DFT results

Within r2SCAN, CoSi2 on Si, type B, doped to 3 × 10²⁰ cm⁻³ is found to have a Fermi level depth in the slab's bands of 0.00 eV, a log₁₀ ρc (n-type) of -8.76 Ω cm² and a log₁₀ of the contact resistivity for p-type doping of -8.94 Ω cm².